First-principles data

formula & symmetry & theory & D(E) averaged from about 0.2 eV below to about 0.2 eV above E_F [states/eV per atom] \\
\hline
orthorhombic B4HfY & No. 47 & mBEEF & 0.183 \\